compound  case  functional  remark  solution energy at the lowest site (from the free gas, negative if bound, median over 5 cells) [eV]
amorphous SiO2 of low density  one Ar atom  rev-vdW-DF2 on r²SCAN+rVV10 geometries  not checked against measurements; the glass is a bond-switching model  -0.21